Formula & Symmetry & Theory & Formation energy from the elements [eV atom⁻¹] \\
\hline
Zr2AgCu & P4mm & DFT (PBEsol) & -0.1 \\
Ba4 Po3 S1 & Pm$\bar{3}$m & DFT (PBEsol) & -1.6 \\